Simulation summary

r2SCAN+rVV10 run on B6As(10-11) on top of BaSnO3(110) finished: work of separation = 2.43 J/m², smallest cross-interface atomic separation = 1.42 Å, interface dipole barrier = 1.00 eV